First-principles data

HSE06-D3(BJ)//r2SCAN+rVV10 with a ωB97M-V cluster correction run on Si(110), with one H on each top Si atom, etch step (*Si)(*SiH)2Si(NH2) + H2O(g) → (*Si)(*SiH)Si(NH2)(OH) + *SiH2 (H2O breaking the Si-Si chain bond), 1.25 nm² cell (remark: not checked against measurements) finished: adsorption energy before reaction (negative if bound) = -0.27 eV, reaction energy (from the separated reactants to the product) = 0.23 eV
r2SCAN-D4//rev-vdW-DF2 run on solid Os(C9H12)(acac)2 (C9H12 has SMILES C1=CC2CC=CC(C1)C2), P-1 molecular solid, 2 f.u. in each primitive cell, hypothetical packing borrowed from the analogous ruthenium compound (remark: the same calculation in rev-vdW-DF2 missed its lab check on differences between like compounds; melting and decomposition are ignored; this method overstates metal-organics' vapor pressures, on average over tenfold) finished: log10 of the vapor pressure in Pa (25 °C) = -2.9, log10 of the vapor pressure in Pa (125 °C) = 2.3, log10 of the vapor pressure in Pa (175 °C) = 4.0, log10 of the vapor pressure in Pa (225 °C) = 5.3, sublimation temperature at a vapor pressure of 1 Torr = 394 K
rev-vdW-DF2 run on Al(CH3)2 on the CH3-modified Al3Ta(110) slab (aluminum termination, initial CH3 surface density 8.6 per nm²), slab cell with a surface area of 1.4 nm² (remark: the surface itself rearranges; the layer rearranges into a lower form than its reference; an adsorbed state may be short-lived; the layer has a lower arrangement that the search missed) finished: shortest bond from adsorbate Al to surface Ta = 2.84 Å, shortest bond from adsorbate Al to surface Al = 2.91 Å, longest Al-C bond length within the adsorbate = 2.02 Å, C-H bond length within the adsorbate = 1.10 Å
PBEsol + non-self-consistent spin-orbit coupling on rescaled r2SCAN geometries run on ZrSi2 in Cmcm, free-standing 4.71 nm thick (010) film, 31 atomic layers, both faces Si-terminated and cut 2.14 Å above the next Zr layer, 300 K, current along [100] (remark: not checked against measurements) finished: ballistic conductance per width = 19.0 G₀/nm, ballistic conductance per cross-sectional area = 0.315 ×10¹⁵ S/m², ratio to the bulk's ballistic conductance per area = 0.928, ratio to the bulk's conductivity (at the same constant relaxation time) = 0.745